ordered Sn0.25Ge0.75S in No. 6
functional: r2SCAN
electron effective mass: 0.25 electron masses